Simulation summary

Crystal, Symmetry, Method, Remark, Enthalpy of mixing ΔH_mix from the R3 end members NaLaIn2Cl6 and NaLaLi2Cl6 [meV atom⁻¹]
NaLaLiInCl6, R3, PET-OMAD-S (machine-learned potential), doubtful: the cell and its end members may not have kept one structure, 19.72